{"compound": "orthorhombic Li12O5N2", "space_group": "#47", "method": "DFT (r2SCAN)", "average volume per atom [Å3/atom]": 8.4}